Computed values

crystal, space group, case, method, remark, result
amorphous In-Ga-Zn-O (In:Ga:Zn = 2:1:3), -, metal atom (of those within 4 Å) whose 1s level changes most at interstitial H (charge +1), HSE06 ΔSCF on r2SCAN geometries, not checked against measurements; a learned potential made the glass; most sites include a lasting rearrangement of the glass, scatter (1σ) of the core-level Zn 2p binding-energy shift (over 13 sites where that is Zn) 0.22 eV
1T-HfS2, P-3m1, Ba on Hf's site, DD-RSH-CAM, a lower state may be missing, lowest stable charge -2 e
germanium (Ge), -, "ruthenium at a substitutional site (Ru_Ge), at the measured lattice, charge -1, spin 1/2, about C3v symmetry, nucleus: Ru with 4 Ge at 2.34 to 2.37 Å, part of the defect and with the most spin", HSE, "transition-metal guests' couplings missed their lab check; sensitive to the k-mesh; rough, as it's sensitive to the k-mesh; the orbital term is left out, and may be large", principal ¹⁰¹Ru hyperfine value (smallest in size) -34.6 MHz; principal ¹⁰¹Ru hyperfine value (middle in size) 39.4 MHz; principal ¹⁰¹Ru hyperfine value (largest in size) 39.4 MHz; core-polarization part of the isotropic ¹⁰¹Ru hyperfine coupling 7.97 MHz
decomposition of Si3H8* to SiH3SiH2SiH2* + H* over Ni/Si-terminated NiSi(111) in the presence of coadsorbed PF3 (2.6 nm⁻²), -, simulation cell of 1.16 nm² in the surface plane, r2SCAN+rVV10//rev-vdW-DF2, the same calculation in rev-vdW-DF2 missed its lab check on clean surfaces' barriers; an adsorbed state may be short-lived, activation barrier from the adsorbed reactant 0.18 eV
clean Ni(111), -, "ordered monolayer of the phosphonic acid C6H7O3P (R-PO(OH)2 → RPO3H* + ½ H2, R = phenyl), 4.81 molecules/nm², 2 per cell", rev-vdW-DF2, this kind of calculation missed its lab check; such changes were mostly too negative, change in work function on coating -1.59 eV
the gas-phase protolysis WO(CH3O)Cl3 + CH3OH → WO(CH3O)2Cl2 + HCl, -, -, ωB97X-D3(BJ), -, W-Cl distance (reacting bond in the first reactant) 2.30 Å; W-Cl Mayer bond order (reacting bond in the first reactant) 1.10; Hirshfeld charge on the W in the first reactant 0.73 e; H-O distance (reacting bond in the second reactant) 0.96 Å; H-O Mayer bond order (reacting bond in the second reactant) 0.98
4H-silicon carbide, -, "defect pair of substitutional magnesium on the silicon site and the carbon self-interstitial (Mg_Si–C_i), 4H polytype, charge -1, spin 1/2, on the quasi-cubic site of Si, about Cs symmetry, nucleus: C with 4 Si at 1.88 to 1.91 Å, 2.7 Å from the atom with the most spin, mean of 2 alike", r2SCAN on HSE06 geometries, -, net spin on the atom (in its Voronoi cell) 0.050 electrons
Ir(111)-(2×2) with 0.25 ML of O in fcc sites, -, "O atom (bonded to C; O-C 1.14 Å; one of 4 alike) of intact adsorbed dicobalt hexacarbonyl tert-butylacetylene, adsorbed at an areal density of 0.98/nm²", r2SCAN+rVV10, "at best metastable, as a reacted form is lower", height above the adsorbate-free surface's top heavy atom 4.1 Å
reaction Hf(NH2)Cp2Cl* → HfCp2Cl* + NH2* on Hf/N-terminated HfN(100), -, -, optB88-vdW//rev-vdW-DF2, this method puts whole depositions too far uphill, reaction energy (each species adsorbed separately) 0.50 eV
rutile germanium dioxide, No. 136, "substitutional iron on the germanium site (Fe_Ge), spin-polarized, total moment 4 μB at charge state 0 and 5 μB at charge state -1, not the lowest-energy structure but a metastable one at charge state 0", DD-r2SCAN, -, mass-weighted displacement ΔQ between the charge states (0/-1) 1.23 amu^½ Å; largest displacement of an atom between the charge states (0/-1) 0.10 Å
ferroelectric o-phase (Pca21) HfO2 (001) layer between two grounded Ti-terminated TiN (111) contacts, -, "8 cation planes thick, rock-salt TiN strained to fit the film, abrupt single-domain model, polarization counted from cubic fluorite, with 1/2 O removed and 1/2 F added for each outermost cation at its top interface, at the top electrode", PBEsol on r2SCAN+rVV10 geometries, the same calculation in r2SCAN+rVV10 missed its lab check; includes any change in the interface's bonding, change in the electron barrier on polarization switching (pointing away from the electrode minus toward it) 0.28 eV
α-quartz SiO2, P3221, "Al on Si's site next to As on Si's site, net spin 1 μB at charge +1 and 0 μB at charge 0", DD-r2SCAN, such values missed their lab check, "relaxation energy (charge +1, from the geometry of charge 0) 1.48 eV; Huang Rhys factor (charge +1, from the geometry of charge 0) 28; effective phonon energy (charge +1, along the +1/0 configuration coordinate) 45 meV; relaxation energy (charge 0, from the geometry of charge +1) 1.81 eV; Huang Rhys factor (charge 0, from the geometry of charge +1) 29; effective phonon energy (charge 0, along the +1/0 configuration coordinate) 56 meV"
gallium arsenide (GaAs), -, "defect pair of arsenic on the gallium site and a vacant gallium site (As_Ga–Va_Ga), charge -2, spin 1/2, about Cs symmetry, nucleus: As with 3 Ga at 2.43 to 2.44 Å, 7.84 Å from the atom with the most spin", r2SCAN on HSE06 geometries, -, net spin on the atom (in its Voronoi cell) 0.018 electrons
interstitial Si near the interface of SiO2 on Si(001) (model 3), -, "1.0 Å into the amorphous SiO2 from interface 1, bonded to 3 O at charge +2, bonded to 1 H + 3 Si at charge 0", HSE, one site in one model; includes a wider rearrangement of the stack; the defect moves or rebonds away from this site; this method missed its lab check, effective correlation energy U (charge +1) -1.07 eV
β-Si3N4(0001) terminated with 6.0 NH2/nm² and 6.0 NH/nm², -, "etch step (*N)2(*NH)SiF + HF(g) + H2O(g) → (*N)(*NH)SiF2 + *NH + H2O(g) (HF breaking the Si-N back bond (to *N), with H2O as the proton's relay), lateral cell area of 1.50 nm²", RPBE//r2SCAN+rVV10, r2SCAN+rVV10 missed its lab check on barriers; a barrierless path may exist; a higher saddle may lie on the way; the saddle covers only a later part of the step, activation barrier (from the adsorbed state) 1.37 eV; transition-state energy (relative to the separated reactants) 0.78 eV
a-In-Zn-O (cation ratio In:Zn = 2:1), -, "O atom (bonded to 3 In and 1 Zn; 2.84 Å from the defect) at interstitial H (charge +1; as a hydroxyl; nearest metals In at 2.6 Å, In at 2.7 Å, In at 2.8 Å, In at 2.9 Å and In at 3.0 Å)", r²SCAN, "such values missed their lab check; a learned potential made the glass; the sign means little, as η is near 1", quadrupole coupling C_Q of ¹⁷O -3.14 MHz; field-gradient asymmetry η 0.96